Calculated properties

monoclinic NaNiO₂, V_O (q = 0) by r²SCAN+U → change in total cell magnetization due to one vacancy 2 μ_B
marcasite-type OsTe₂(101) slab by r2SCAN → γ_surf 0.91 J/m²
TaW₇Se₁₆ [P6̄m2] by r²SCAN+rVV10 → bulk elastic modulus 54 GPa
Ag₃PS₄ [Pmn2₁] by HSE06 → HSE06 hole complexity factor 1.1, mh* in the lightest direction (HSE06) 0.55 m_0, HSE06-calculated hole mass mh along the highest-mass direction 1.87 m_0, HSE06 minimum direct VB1–VB2 splitting near the VBM 0.28 eV, assured hole complexity factor calculated with the HSE06 hybrid functional 1.1, assured HSE06 hole DOS effective mass 1.01 m_0